Crystal & Symmetry & Functional & Result \\
\hline
orthorhombic CuSbTe & No. 62 & GGA-PBEsol & arithmetic mean of the Voigt and Reuss shear moduli 20.34 GPa; Hill Young's modulus E$_{H}$ 54.14 GPa; ν (Hill average) 0.331; aggregate compressional wave velocity V$_{P}$ 3.587 km s⁻¹; v$_{t}$ (polycrystal) 1.803 km s⁻¹; θ$_{D}$ from the mean sound velocity 199.0 K \\
tetragonal Sr$_{3}$CaZn$_{2}$ & No. 123 & PET-OMat-S (machine-learned potential) & arithmetic mean of the Voigt and Reuss shear moduli 12.73 GPa; Hill Young's modulus E$_{H}$ 31.03 GPa; C$_{11}$ 39.49 GPa; C$_{12}$ 8.19 GPa; C$_{13}$ 11.11 GPa; C$_{33}$ 27.13 GPa \\
orthorhombic BeCd$_{4}$Te$_{5}$ & No. 44 & SevenNet-l3i5 (machine-learned potential) & arithmetic mean of the Voigt and Reuss shear moduli 13.72 GPa; Hill Young's modulus E$_{H}$ 36.66 GPa; ν (Hill average) 0.337; aggregate compressional wave velocity V$_{P}$ 3.197 km s⁻¹; v$_{t}$ (polycrystal) 1.587 km s⁻¹; θ$_{D}$ from the mean sound velocity 164.6 K \\
Sr2InReO6 & P21/c & MACE-MPA-0 (machine-learned potential) & arithmetic mean of the Voigt and Reuss shear moduli 54.09 GPa; Hill Young's modulus E$_{H}$ 142.5 GPa; ν (Hill average) 0.317; aggregate compressional wave velocity V$_{P}$ 5.396 km s⁻¹; v$_{t}$ (polycrystal) 2.791 km s⁻¹; θ$_{D}$ from the mean sound velocity 388.9 K \\
monoclinic Ca$_{2}$Cu$_{2}$Sn & No. 15 & MACE-MPA-0 (machine-learned potential) & arithmetic mean of the Voigt and Reuss shear moduli 22.21 GPa; Hill Young's modulus E$_{H}$ 56.69 GPa; ν (Hill average) 0.276; aggregate compressional wave velocity V$_{P}$ 3.855 km s⁻¹; v$_{t}$ (polycrystal) 2.144 km s⁻¹; θ$_{D}$ from the mean sound velocity 252.2 K \\
monoclinic AgSn$_{2}$As$_{3}$ & No. 9 & GGA-PBEsol & arithmetic mean of the Voigt and Reuss shear moduli 19.98 GPa; Hill Young's modulus E$_{H}$ 53.65 GPa; ν (Hill average) 0.343; aggregate compressional wave velocity V$_{P}$ 3.801 km s⁻¹; v$_{t}$ (polycrystal) 1.860 km s⁻¹; θ$_{D}$ from the mean sound velocity 206.5 K \\
monoclinic CoCu$_{3}$Ni & No. 8 & PET-OMat-S (machine-learned potential) & arithmetic mean of the Voigt and Reuss shear moduli 64.64 GPa; Hill Young's modulus E$_{H}$ 171.5 GPa; maximum zone-centre phonon frequency ω$_{max}$ of the modelled cell 254.1 cm-1; ν (Hill average) 0.326; aggregate compressional wave velocity V$_{P}$ 5.283 km s⁻¹; v$_{t}$ (polycrystal) 2.682 km s⁻¹ \\
tetragonal MoCo$_{2}$Pt & No. 119 & MACE-MPA-0 (machine-learned potential) & arithmetic mean of the Voigt and Reuss shear moduli 116.2 GPa; Hill Young's modulus E$_{H}$ 303.1 GPa; C$_{11}$ 358.9 GPa; C$_{12}$ 204.0 GPa; C$_{13}$ 194.8 GPa; C$_{33}$ 415.3 GPa \\
monoclinic Al$_{3}$GaInAs$_{5}$ & Cm & PET-OMAD-S (machine-learned potential) & arithmetic mean of the Voigt and Reuss shear moduli 33.04 GPa; Hill Young's modulus E$_{H}$ 84.37 GPa; ν (Hill average) 0.277; theoretical Vickers hardness (H$_{v}$, empirical model) 4.989 GPa; aggregate compressional wave velocity V$_{P}$ 4.898 km s⁻¹; v$_{t}$ (polycrystal) 2.721 km s⁻¹ \\
monoclinic CoRhAs$_{2}$ & No. 11 & PET-OMat-S (machine-learned potential) & arithmetic mean of the Voigt and Reuss shear moduli 66.00 GPa; Hill Young's modulus E$_{H}$ 173.3 GPa; ν (Hill average) 0.313; aggregate compressional wave velocity V$_{P}$ 5.252 km s⁻¹; v$_{t}$ (polycrystal) 2.741 km s⁻¹; θ$_{D}$ from the mean sound velocity 372.4 K \\
Na2LiRhH6 & Fm-3m & GGA-PBEsol & arithmetic mean of the Voigt and Reuss shear moduli 33.82 GPa; Hill Young's modulus E$_{H}$ 80.18 GPa; C$_{11}$ 81.94 GPa; C$_{12}$ 22.73 GPa; C$_{44}$ 36.96 GPa \\
Mg2Cd2S3Se & P4/mmm & r²SCAN & arithmetic mean of the Voigt and Reuss shear moduli 44.14 GPa; Hill Young's modulus E$_{H}$ 111.6 GPa; C$_{11}$ 138.3 GPa; C$_{12}$ 48.45 GPa; C$_{13}$ 49.42 GPa; C$_{33}$ 138.7 GPa \\